Calculated properties

Within CCSD(T)//ωB97X-D3(BJ), the reaction Co(CO)(NO)(OH2)(g) → Co(CO)(NO)(g) + H2O(g) (remark: not checked against measurements; some of this molecule's thresholds have a large triples correction) is found to have an energy required to break the bond at T = 0 K of 0.96 eV. Within CCSD(T)//ωB97X-D3(BJ), the dissociation of SiF2Br2 into SiFBr2 and F in the gas phase (remark: not checked against measurements) is found to have an energy required to break the bond at T = 0 K of 6.68 eV. the reaction GeF2(OH)2(g) → GeF2(OH)(g) + OH(g) was studied in ωB97M-V//ωB97X-D3(BJ) (remark: not checked against measurements), where its energy required to break the bond at T = 0 K equals 4.37 eV. the dissociation of SiCl(OH)2 into Si(OH)2 and Cl in the gas phase was studied in CCSD(T)//ωB97X-D3(BJ) (remark: not checked against measurements), where its energy required to break the bond at T = 0 K equals 2.65 eV. Within ωB97M-V//ωB97X-D3(BJ), the dissociation of GaBr3(CO) into GaBr2(CO) and Br in the gas phase (remark: not checked against measurements) is found to have an energy required to break the bond at T = 0 K of 3.51 eV. Within PBE0-D3(BJ)//ωB97X-D3(BJ), the gas-phase dissociation NHEt → C2H5 + NH (parent molecule: ethylaminyl radical) (remark: not checked against measurements) is found to have an energy required to break the bond at T = 0 K of 3.34 eV. Within ωB97M-V//ωB97X-D3(BJ), the gas-phase dissociation Ta(NEt2)2 → Ta(NEt2) + NEt2 (remark: not checked against measurements) is found to have an energy required to break the bond at T = 0 K of 3.93 eV. Within r²SCAN-D4//ωB97X-D3(BJ), the gas-phase dissociation AlCpMe2 → AlMe2 + Cp (remark: not checked against measurements) is found to have an energy required to break the bond at T = 0 K of 3.23 eV. Within B2GP-PLYP-D3(BJ)//ωB97X-D3(BJ), the dissociation of ZrHCl2 into ZrCl2 and H in the gas phase (remark: not checked against measurements) is found to have an energy required to break the bond at T = 0 K of 3.02 eV. Within PBE0-D3(BJ)//ωB97X-D3(BJ), the gas-phase dissociation SiMe3(Me-amd) → SiMe3 + Me-amd (Me-amd: N,N'-dimethylacetamidinato) (remark: not checked against measurements) is found to have an energy required to break the bond at T = 0 K of 3.88 eV. Within B2GP-PLYP-D3(BJ)//ωB97X-D3(BJ), the dissociation of In(SiCl3)Cl2 into In(SiCl3)Cl and Cl in the gas phase (remark: not checked against measurements) is found to have an energy required to break the bond at T = 0 K of 3.74 eV. Within CCSD(T)//ωB97X-D3(BJ), the gas-phase dissociation AsH → As + H (remark: not checked against measurements) is found to have an energy required to break the bond at T = 0 K of 2.69 eV. Within r²SCAN-D4//ωB97X-D3(BJ), the gas-phase dissociation RuCpH(CO) → RuCp(CO) + H (remark: not checked against measurements) is found to have an energy required to break the bond at T = 0 K of 2.98 eV. the gas-phase dissociation Ru(OMe)2 → Ru(OMe) + OCH3 was studied in CCSD(T)//ωB97X-D3(BJ) (remark: not checked against measurements), where its energy required to break the bond at T = 0 K equals 3.62 eV. Within r²SCAN-D4//ωB97X-D3(BJ), the dissociation of CH3I into CH3 and I in the gas phase (remark: not checked against measurements) is found to have an energy required to break the bond at T = 0 K of 2.22 eV. Within B2GP-PLYP-D3(BJ)//ωB97X-D3(BJ), the dissociation of CHF2OCH3 into CH3OCHF and F in the gas phase (parent molecule: difluoromethyl methyl ether) (remark: not checked against measurements) is found to have an energy required to break the bond at T = 0 K of 5.21 eV. the gas-phase dissociation Al(tBu)3 → Al(tBu)2 + tBu was studied in B2GP-PLYP-D3(BJ)//ωB97X-D3(BJ) (remark: not checked against measurements), where its energy required to break the bond at T = 0 K equals 2.79 eV. the gas-phase dissociation TaCl4(NEtMe) → TaCl4 + NEtMe was studied in PBE0-D3(BJ)//ωB97X-D3(BJ) (remark: not checked against measurements), where its energy required to break the bond at T = 0 K equals 3.18 eV. the reaction BF2(OH)(g) → BF2(g) + OH(g) was studied in ωB97M-V//ωB97X-D3(BJ) (remark: not checked against measurements), where its energy required to break the bond at T = 0 K equals 6.48 eV. the dissociation of SnCl3(O2CH) into SnCl2(O2CH) and Cl in the gas phase was studied in r²SCAN-D4//ωB97X-D3(BJ) (remark: not checked against measurements), where its energy required to break the bond at T = 0 K equals 3.41 eV. the gas-phase dissociation Hf(OMe)3(SMe) → Hf(OMe)2(SMe) + OCH3 was studied in PBE0-D3(BJ)//ωB97X-D3(BJ) (remark: not checked against measurements), where its energy required to break the bond at T = 0 K equals 4.98 eV. Within B2GP-PLYP-D3(BJ)//ωB97X-D3(BJ), the gas-phase dissociation NiCl2(NMe3) → NiCl(NMe3) + Cl (remark: not checked against measurements) is found to have an energy required to break the bond at T = 0 K of 2.89 eV. Within B2GP-PLYP-D3(BJ)//ωB97X-D3(BJ), the gas-phase dissociation WCl5(NHMe) → WCl5 + NHMe (remark: not checked against measurements) is found to have an energy required to break the bond at T = 0 K of 2.53 eV. Within CCSD(T)//ωB97X-D3(BJ), the gas-phase dissociation CMe4 → CH2tBu + H (parent molecule: neopentane) (remark: not checked against measurements) is found to have an energy required to break the bond at T = 0 K of 4.35 eV.